Compound	Symmetry	System	Functional	Result
Rb2LaReN4	I-4, No. 82	-	r2SCAN	cell volume per atom 21.5 Å³ per atom
C4H4N2O3	P-1, No. 2	pressurized to 3 GPa	PBEsol+D3(BJ)	computed energy gap 2.46 eV
Ca2CuGa3Al4	P-4m2	-	vdW-DF3-opt1	cell volume per atom 18.9 Å³ per atom
Hf3ZrS8	R-3m, No. 166	uniaxially strained by +3.6% along [1-100], zero transverse strain	TASK	computed energy gap 1.93 eV